Simulation summary

Compound & Case & Method & Remark & Result \\
\hline
O at the Σ3 (112)[1-10] symmetric tilt grain boundary in fcc Cu & interstitial, 1.6 solute atoms per nm² & PBEsol + Landauer transport & the same calculation in r2SCAN missed its lab check on pure metals' clean boundaries; may not be converged & RA_doped − RA_clean 0.242 fΩ m²; ASR (area-specific resistance) 0.346 fΩ m²; average probability of electron reflection 28.0 %; areal Landauer conductance 0.8114 ×10¹⁵ S/m² \\
interstitial O at the asymmetric 48.9° Σ51 (1 $\bar{4}$ 0)/($\bar{1}$0 $\bar{2}$ 7) grain boundary in bcc Mo & MLIP stability rank 36/121 (rank 1 most stable), solute coverage 0.81 atoms/nm² & r2SCAN + Landauer transport & this method missed its lab check on pure metals' clean boundaries & RA_doped − RA_clean 0.049 fΩ m²; ASR (area-specific resistance) 1.07 fΩ m²; average electron reflection coefficient, incident from the (1 $\bar{4}$ 0) grain 57.5 %; average electron reflection coefficient, incident from the ($\bar{1}$0 $\bar{2}$ 7) grain 55.4 %; areal Landauer conductance 0.5285 ×10¹⁵ S/m² \\
carbon at an asymmetric Σ75 (3 $\bar{4}$ 0)/(2 $\bar{1}$1 10) grain boundary with a misorientation of 52.2° in CsCl-type NiAl & lowest-energy configuration from the search, coverage 4.88 nm⁻² & LAK + Landauer transport & the same calculation in r2SCAN missed its lab check on pure metals' clean boundaries; the solute changed the boundary's structure; a lower structure may exist; may not be converged & RA_doped − RA_clean 0.248 fΩ m²; ASR (area-specific resistance) 1.03 fΩ m²; average electron reflection coefficient, incident from the (3 $\bar{4}$ 0) grain 51.1 %; average electron reflection coefficient, incident from the (2 $\bar{1}$1 10) grain 51.6 %; areal Landauer conductance 0.5007 ×10¹⁵ S/m² \\
asymmetric Σ75 grain boundary (3 $\bar{4}$ 0)/(2 $\bar{1}$1 10) (52.2°) of Rh (fcc) with H at the interface & lowest-energy configuration from the search, coverage 3.69 nm⁻² & PBEsol + Landauer transport & the same calculation in r2SCAN missed its lab check on pure metals' clean boundaries & RA_doped − RA_clean 0.014 fΩ m²; ASR (area-specific resistance) 0.437 fΩ m²; average electron reflection coefficient, incident from the (3 $\bar{4}$ 0) grain 50.6 %; average electron reflection coefficient, incident from the (2 $\bar{1}$1 10) grain 50.0 %; areal Landauer conductance 1.151 ×10¹⁵ S/m² \\
Cl substituting for Ru at the Σ3 (111)[1-10] symmetric tilt grain boundary in CsCl-type RuAl & 3.24 solute atoms per nm² & r2SCAN + Landauer transport & this method missed its lab check on pure metals' clean boundaries; the solute changed the boundary's structure; the functionals differ widely on the added resistance; may not be converged & RA_doped − RA_clean 0.13 fΩ m²; ASR (area-specific resistance) 1.63 fΩ m²; average probability of electron reflection 69.3 %; areal Landauer conductance 0.4254 ×10¹⁵ S/m² \\
N atom occupying a grain-boundary interstice in hcp Ru, asymmetric 70° boundary, (10 $\bar{6}$ $\bar{4}$ 1)/(8 $\bar{6}$ $\bar{2}$ $\bar{9}$) & MLIP stability rank 2/130 (rank 1 most stable), solute coverage 0.99 atoms/nm² & LAK + Landauer transport & the same calculation in r2SCAN missed its lab check on pure metals' clean boundaries & RA_doped − RA_clean 0.008 fΩ m²; ASR (area-specific resistance) 0.773 fΩ m²; average electron reflection coefficient, incident from the (10 $\bar{6}$ $\bar{4}$ 1) grain 52.1 %; average electron reflection coefficient, incident from the (8 $\bar{6}$ $\bar{2}$ $\bar{9}$) grain 57.9 %; areal Landauer conductance 0.7111 ×10¹⁵ S/m² \\